SnSi3 in Cm, +3% (001) biaxial strain
functional: HSE06 hybrid DFT
cell volume per atom: 24.3 Å³ per atom

Ti6CuSn2 in P-62m
functional: MACE-MPA-0 (machine-learned potential)
Voigt–Reuss–Hill shear modulus: 39.11 GPa
Young's modulus (Voigt–Reuss–Hill average): 105.5 GPa
C11: 169.1 GPa
C12: 97.70 GPa
C13: 100.8 GPa
C33: 127.7 GPa

kotulskite (PdTe), ε_[0001] = -1.5%, uniaxial
functional: HSE06 hybrid DFT
remark: without LO-TO splitting
highest optical phonon frequency at Γ: 195 cm⁻¹

Li2HfZn2In in I4/mmm
functional: HSE06 hybrid DFT
remark: doubtful
ΔE_mix vs. P4/mmm Li2HfZn3 and P4/mmm Li2HfIn3: -3.061 meV per atom

CaNiCu in Imma
functional: r2SCAN meta-GGA
electrical resistivity at 300 K: 15.0 μΩ·cm

brookite TiO2 in Pbca, +4.5% shear strain between [100] and [001]
functional: r2SCAN+D3(BJ)-ATM
E_strained − E_unstrained: 7.475 meV per atom
shearing stress: 4.979 GPa

FePd2Rh in I-4m2, at 4 GPa
functional: SevenNet-l3i5 (machine-learned potential)
lowest zone-center optical phonon frequency (negative if imaginary): -41.91 cm⁻¹

LiBiTi2O6 in Pmm2
functional: DFT (PBEsol)
Voigt–Reuss–Hill shear modulus: 33.08 GPa
Young's modulus (Voigt–Reuss–Hill average): 84.13 GPa
VRH Poisson's ratio: 0.272
polycrystalline longitudinal sound velocity: 4.496 km s⁻¹
transverse elastic wave velocity in the polycrystal: 2.517 km s⁻¹

Cu3VS3Se in R3m
functional: revPBE0
calculated band-gap energy: 2.64 eV

Mg4ZnCu3 in P4/mmm
functional: PET-MAD-S 1.6 (machine-learned potential)
Voigt–Reuss–Hill shear modulus: 31.87 GPa
Young's modulus (Voigt–Reuss–Hill average): 82.83 GPa
C11: 136.1 GPa
C12: 7.93 GPa
C13: 62.29 GPa
C33: 82.61 GPa

SrPt3Ga2 in P6/mmm
functional: HSE06 hybrid DFT
lowest zone-center optical phonon frequency (negative if imaginary): 47.99 cm⁻¹

NiAs-type MgSe, (0001) plane strained biaxially by +1.5%, remaining dimensions unchanged
functional: HSE06 hybrid DFT
calculated band-gap energy: 3.21 eV
experimental value: unstrained MgSe (zincblende, F-43m): band gap = 4.0 eV